DFT results

Crystal & Symmetry & System & Functional & Remark & Result \\
\hline
MgZn2S3 & I-4m2 & (100) surface, 7.7 Å film & HSE06@PBE & - & CBM depth below vacuum 3.18 eV \\
SiSn$_{2}$Sr$_{6}$(10$\bar{1}$0) slab & P$\bar{6}$2m, hexagonal & thickness t = 22.4 Å & HSE06 & - & WF 2.25 eV \\
ferroelectric LiTaO3 & R3c & P substituting for O, 1 in 24 & HSE06 & - & a 5.214 Å; length of lattice vector c 13.93 Å; mean dopant-site bond length (CN = 4) 2.427 Å; volumetric strain based on volume per atom 4.263 % \\
BrCl$_{3}$I$_{4}$Zr$_{4}$ & P1, triclinic & - & LDA & - & calculated VBM–CBM gap 0.27 eV \\
monoclinic P$_{2}$W & - & Si$_\text{P}$ defect (8-fold site), substituted fraction x = 1/24 & PBEsol & - & substitutional energy 0.20 eV \\
Ge3C & R-3m & - & PBEsol & - & Debye temperature (elastic) 399.8 K \\
AlMo$_{6}$Pt & P$\bar{4}$m2, tetragonal & Mo$_\text{Pt}^{0}$ defect, 32-atom host supercell & r2SCAN & - & average nearest-neighbor outward relaxation at the defect site -0.001 Å; maximum displacement of a host atom from its unrelaxed position 0.035 Å \\
AgMg$_{4}$Y$_{5}$ & P4/mmm, tetragonal & Hf$_\text{Y}$ defect (site 3 of 3), substituted fraction x = 1/20 & r²SCAN+SOC & doubtful: it includes the strain energy of another functional's geometry & substitutional energy 1.21 eV \\
SrCaZn2Sn2 & P3m1 & - & PET-OMAD-S (machine-learned potential) & - & wavenumber of the lowest-lying optical phonon at the Brillouin zone centre (negative if imaginary) 81.78 cm⁻¹ \\
GeP$_{2}$Zr$_{4}$ & P2$_{1}$/m, monoclinic & Vac$_\text{Zr}^{0}$ defect (next to 2 Ge and 2 P), 28-atom simulation cell, with respect to the elemental phases & PBEsol & - & energy of formation 3.26 eV \\
AuBr$_{3}$Fr$_{4}$ & Cmmm, orthorhombic & Cu$_\text{Au}$ defect, substituted fraction x = 1/4 & PBEsol & - & substitutional energy 1.57 eV \\
Sb$_{3}$Se$_{4}$ & R$\bar{3}$m, rhombohedral & nanosheet, number of layers: 2 & r²SCAN+D3(BJ) & - & energy of cleavage 0.34 J/m^2 \\